Within r2SCAN, ZrCo3BeB (space group P6/mmm) (no spin) is found to have a cell volume per atom of 10.7 Å³ per atom.

MgCu2-type Fe2Y was studied in PBE, where its cell volume per atom equals 16.0 Å³ per atom.

Within HSE06, CsTaI6 (cesium tantalum iodide) (space group R-3m) is found to have a calculated min. direct gap of 1.61 eV.

ScRh2Sb (space group Fm-3m) was studied in r2SCAN, where its cell volume per atom equals 16.5 Å³ per atom.

TiCuBe4 (space group Cmmm) was studied in r2SCAN, where its theoretical density equals 4.06 g/cm^3, its formation energy ΔEcp relative to the most competing phases equals 51 meV atom⁻¹, its energy of cohesion equals 4.15 eV atom⁻¹ and its Fermi-level density of states equals 0.37 per eV per atom.

wurtzite-derived beryllium silicon nitride was studied in HSE06, where its net magnetization equals 0.00 Bohr magnetons per atom.

Within PBE, TiTa2V3 (space group R-3m) is found to have a formation enthalpy of -0.01 eV atom⁻¹.

Within DD-r2SCANH with spin-orbit coupling, caesium hexafluoroarsenate (CsAsF6) (space group F-43m) is found to have a calculated band gap Eg of 14.10 eV.